{"formula": "ZnInGaO4", "sg": "R3m", "case": "ordered model", "xc": "r2SCAN", "on-site spring constant k_min of gallium in the most compliant direction [eV/Å²]": 17.7, "intermediate principal value of the onsite force-constant tensor Φii of the gallium atom [eV/Å²]": 20.8, "largest eigenvalue of the on-site force-constant matrix of Ga [eV/Å²]": 20.8}
{"formula": "zinc-blende GeSi", "sg": "F-43m", "case": "Ga on Ge's site, ordered model, charge -1", "xc": "r2SCAN", "Ga self-force constant (same in all directions) [eV/Å²]": 11.2}
{"formula": "tetragonal germanium dioxide", "case": "gallium at the germanium position, q = -1", "xc": "HSE06", "on-site spring constant k_min of gallium in the most compliant direction [eV/Å²]": 15.9, "intermediate principal value of the onsite force-constant tensor Φii of the gallium atom [eV/Å²]": 15.9, "largest eigenvalue of the on-site force-constant matrix of Ga [eV/Å²]": 28.2}
{"formula": "cubic diamond (carbon)", "case": "substitutional gallium atom, q = -1", "xc": "HSE06", "Ga self-force constant (same in all directions) [eV/Å²]": 46.1}